* NbWMo2Se8 (Imm2), +1.5% biaxial strain in the (010) plane, other dimensions held: PBE+D3(BJ) (remark: doubtful) mean density of states in a window of roughly ±0.4 eV centred on E_F 0.256 states/eV per atom
* BaSrMn₂O₆ (#194): DFT-PBEsol (remark: not the ground state) lattice parameter along the a axis 5.548 Å, lattice parameter c 9.104 Å, theoretical density 5.896 g/cc, mean NN distance 2.077 Å, d_min(O–first shell) 1.902 Å, maximum first-shell bond length around oxygen 1.903 Å
* magnesium scandium selenide (MgSc₂Se₄), ultrathin sheet: DFT-HSE06 calculated minimum direct band gap 2.727 eV
* ScBN2 (P-6m2): r2SCAN+rVV10 mean density of states in a window of roughly ±0.2 eV centred on E_F 0.431 states/eV per atom, avg. Fermi velocity v_F 1.811 10⁵ m/s